| formula | symmetry | theory | magnetic moment per atom [μB per atom] |
|---|---|---|---|
| Rh3Cu | I4/mmm | DFT (r2SCAN) | 0.00 |